Crystal  Symmetry  Case  Theory  Remark  Result
Y2Sc2AlN5  #71  -  DFT-PBEsol  -  bulk modulus K 189 GPa
GaAl4N2As3  R3m  -  DFT-r2SCAN  without LO-TO splitting  maximum zone-center phonon frequency (no LO-TO splitting) 714 cm^-1
hcp Al  #194  +1.6% uniaxial strain along [0001]  GW (G0W0@PBEsol)  -  Fermi velocity averaged over the Fermi surface 14.72 10⁵ m/s
TaMo3  P2/m  -  DFT-r2SCAN  -  electron-phonon resistivity at 300 K 4.6 uOhm cm
Ruddlesden-Popper Ba2SnO4  I4/mmm  -  PET-OMat-S (machine-learned potential)  -  directionally averaged lattice thermal conductivity κL at 300 K 4.132 W m⁻¹ K⁻¹; κl,avg (300 K, no isotope scattering) 4.148 W m⁻¹ K⁻¹
Ge2BiSbS5  #8  -  PET-MAD-S 1.6 (machine-learned potential)  -  volume 25.0 Å3/atom
MgHe2TiF6  #225  -  r2SCAN0  -  computed min. direct gap 8.012 eV
Ta2Si3Ge5  #160  -  PET-OMat-S (machine-learned potential)  -  formation enthalpy 0.47 eV/atom